First-principles data

compound  symmetry  system  functional  remark  result
Rb₃SbTe₃  R3m  on the lattice of Cs3SbTe3  GW (G0W0@r2SCAN)  -  calculated band gap 2.4 eV
CuHfTiW  Imm2  -  PET-MAD-S 1.6 (machine-learned potential)  -  highest zone-centre vibration of the computed cell 251.2 cm⁻¹
As₂Cs₂K₂Zn  R-3m  -  SOGGA  without LO-TO splitting  highest zone-center phonon frequency 323 cm⁻¹
SeSnY₂  R-3m  -  PET-OMat-S (machine-learned potential)  -  formation energy -1.3 eV per atom